First-principles data

HSE06 run on monoclinic perovskite bismuth scandium oxide (remark: without LO-TO splitting) finished: highest zone-center phonon frequency = 667 cm⁻¹
r²SCAN run on α-W₂La₂O₉ (remark: without LO-TO splitting) finished: highest zone-center phonon frequency = 915 cm⁻¹
HSE06 run on silver bismuth tungstate (C2/m) (remark: without LO-TO splitting) finished: highest zone-center phonon frequency = 941 cm⁻¹
r²SCAN run on SrCaLaBiO6 (Pc) (remark: without LO-TO splitting) finished: highest zone-center phonon frequency = 608 cm⁻¹